Simulation summary

At the r2SCAN meta-GGA level, the barium platinum antimonide BaPt₂Sb₂ [P4/nmm] shows an atomic volume of 24.3 Å3/atom.
At the r2SCAN meta-GGA level, Co₂Ni intermetallic [I4₁/amd] shows a reflectivity at 450 nm of 61 %, a reflectivity at 550 nm of 60 %, a reflectivity at 633 nm of 64 % and a reflectivity at 650 nm of 65 %.
According to r2SCAN+rVV10, C₉H₁₀Cl₂N₂ [P1̄] has a C 2p electron count per atom (filled states) of 2.8, a mean energy of the filled carbon 2p states measured from the valence band edge of -5.13 eV, a H 1s electron count per atom (filled states) of 0.6, a mean energy of the filled hydrogen 1s states measured from the valence band edge of -6.29 eV, a N 2p electron count per atom (filled states) of 3.7 and a mean energy of the filled nitrogen 2p states measured from the valence band edge of -7.28 eV.
According to r2SCAN meta-GGA, NiCu₅Au₄ intermetallic [P4/mmm] has a real part of the dielectric constant at a wavelength of 633 nm of -11 and an imaginary permittivity ε″ at 633 nm of 11.